Calculated properties

r2SCAN run on orthorhombic sodium trithiophosphate (Na3POS3) (#36) finished: net magnetization = 0.00 Bohr magnetons per atom
HSE06 run on orthorhombic B1 Ga1 O4 Pb1 (#62) finished: net magnetization = 0.00 Bohr magnetons per atom
r2SCAN+rVV10 run on orthorhombic yttrium borate (YBO3) (#63) finished: net magnetization = 0.00 Bohr magnetons per atom
r2SCAN+rVV10 run on monoclinic Ge1 K4 Se4 (#4) finished: net magnetization = 0.00 Bohr magnetons per atom
r2SCAN+rVV10 run on LaAg5Cd7 (Imm2) finished: net magnetization = 0.00 Bohr magnetons per atom
r2SCAN run on tetragonal Fe1 Mn2 N1 Zn1 (#123) finished: net magnetization = 0.00 Bohr magnetons per atom
optB86b-vdW run on rock-salt TiN (Fm-3m) finished: net magnetization = 0.00 Bohr magnetons per atom
r2SCAN+U run on monoclinic O9 Sc1 V3 (#15) finished: net magnetization = 0.00 Bohr magnetons per atom
r2SCAN+rVV10 run on tetragonal zinc thiogallate (ZnGa2S4) (#111) finished: net magnetization = 0.00 Bohr magnetons per atom
r2SCAN+rVV10 run on Ba2RhCu (P63/mmc) finished: net magnetization = 0.00 Bohr magnetons per atom
r2SCAN+rVV10 run on cotunnite (lead(II) chloride) finished: net magnetization = 0.00 Bohr magnetons per atom
r2SCAN run on Pd8ZnSb2 (R-3c) finished: net magnetization = 0.00 Bohr magnetons per atom
r2SCAN run on BaLa2MnO5 (P4/mbm) finished: net magnetization = 0.56 Bohr magnetons per atom
r2SCAN run on tetragonal Au2 Cd4 K1 (#136) finished: net magnetization = 0.00 Bohr magnetons per atom
r2SCAN+rVV10 run on tetragonal Al1 Au1 Cd2 Se4 (#121) finished: net magnetization = 0.00 Bohr magnetons per atom
r2SCAN+rVV10 run on monoclinic Ga1 Se2 Te3 Y6 (#12) finished: net magnetization = 0.00 Bohr magnetons per atom